| Compound | Symmetry | System | Method | Remark | Result |
|---|---|---|---|---|---|
| ordered Sn0.6Ge0.4 | Cm | Si-on-Ge substitution (Si_Ge) (next to 4 Ge and 4 Sn), 8.33% Si-doped | GGA-PBEsol | - | length of lattice vector a 10.82 angstrom; length of lattice vector b 5.361 angstrom; unit-cell parameter c 8.395 angstrom; average distance from the impurity site to the 8 nearest atoms 2.908 angstrom; ΔV/V (per-atom volumes) -0.446 % |
| CsInVCl6 | P312 | - | r²SCAN | not the ground state | length of lattice vector a 6.525 angstrom; unit-cell parameter c 7.894 angstrom |
| ilmenite-type NiTiO3 | - | Ir-on-Ti substitution (Ir_Ti), 1 out of 8 | GGA-PBEsol | not the ground state | length of lattice vector a 4.980 angstrom; unit-cell parameter c 13.66 angstrom; average distance from the impurity site to the 6 nearest atoms 2.023 angstrom; ΔV/V (per-atom volumes) -0.077 % |
| IrCo2Cu2Al5 | C2/m | Ga substituting for Al (next to 3 Al, 3 Co, 3 Cu and 2 Ir), 1 in 15 | r²SCAN | - | length of lattice vector a 11.95 angstrom; length of lattice vector b 3.981 angstrom; unit-cell parameter c 6.650 angstrom; average distance from the impurity site to the 11 nearest atoms 2.657 angstrom; ΔV/V (per-atom volumes) 0.073 % |
| Ag4Cu | P4/nmm | - | r²SCAN | - | length of lattice vector a 2.894 angstrom; unit-cell parameter c 19.28 angstrom; density 10.18 g/cm³; ⟨dNN⟩ 2.765 angstrom; min. internuclear distance 2.679 angstrom |
| TiMoSe3Te | P3m1 | S-on-Se substitution (S_Se) (site 2 of 3), 1 out of 12 | r²SCAN+rVV10 | - | length of lattice vector a 3.446 angstrom; unit-cell parameter c 13.08 angstrom; average distance from the impurity site to the 3 nearest atoms 2.421 angstrom; ΔV/V (per-atom volumes) -0.766 % |
| TiAu2 | I4/mmm | As substituting for Ti, 1 in 9 | GGA-PBEsol | - | length of lattice vector a 3.428 angstrom; unit-cell parameter c 8.466 angstrom; average distance from the impurity site to the 10 nearest atoms 2.831 angstrom; ΔV/V (per-atom volumes) 0.835 % |
| U2Ni2In | P4/mbm | Al-on-In substitution (Al_In), 1 out of 6 | GGA-PBEsol | - | length of lattice vector a 7.355 angstrom; unit-cell parameter c 3.341 angstrom; average distance from the impurity site to the 14 nearest atoms 3.093 angstrom; ΔV/V (per-atom volumes) -0.792 % |
| In2GaSe3 | C2/m | Pb-on-Ga substitution (Pb_Ga), 1 out of 6 | r²SCAN+D3(BJ) | - | length of lattice vector a 11.49 angstrom; length of lattice vector b 4.015 angstrom; unit-cell parameter c 14.38 angstrom; average distance from the impurity site to the 4 nearest atoms 2.864 angstrom; ΔV/V (per-atom volumes) -0.087 % |
| ScAgZrSe4 | Imma | Al-on-Sc substitution (Al_Sc), 1 out of 4 | HSE | - | length of lattice vector a 7.902 angstrom; length of lattice vector b 7.930 angstrom; unit-cell parameter c 11.19 angstrom; average distance from the impurity site to the 6 nearest atoms 2.583 angstrom; ΔV/V (per-atom volumes) -1.327 % |
| Hf2ZrS4Se2 | P1 | Sc substituting for Zr, 1 in 4 | r²SCAN+D3(BJ) | - | length of lattice vector a 3.681 angstrom; length of lattice vector b 5.927 angstrom; unit-cell parameter c 9.732 angstrom; average distance from the impurity site to the 6 nearest atoms 2.610 angstrom; ΔV/V (per-atom volumes) -1.310 % |
| AlB5N6 | P3m1 | Ga-on-B substitution (Ga_B) (site 5 of 5), 20% Ga-doped | HSE | - | length of lattice vector a 2.745 angstrom; unit-cell parameter c 13.69 angstrom; average distance from the impurity site to the 4 nearest atoms 1.829 angstrom; ΔV/V (per-atom volumes) 13.51 % |